First-principles data

We ran PBEsol on Sn 4-atom cluster supported on TiN(111) with a complete NH layer occupying the next layer of N sites (lowest form found, unreacted with the surface) (remark: the same calculation in r2SCAN+rVV10 missed its lab check; includes a change of depth between the clusters; an idealized termination) and found that its fragmentation energy, N → 2 + 2 atoms, both fragments adsorbed is 0.60 eV.

When a 4-atom Pd cluster on CH3-terminated Si(111), with one CH3 per top-layer Si atom (lowest form found, unreacted with the surface) is calculated with PBEsol (remark: the same calculation in r2SCAN+rVV10 missed its lab check; an atom lies within the surface; the lowest form lies wholly beneath the top layer; rests on an intact structure that is metastable against reacting with the surface; the flat form isn't level), the fragmentation energy, N → 2 + 2 atoms, both fragments adsorbed is 0.92 eV.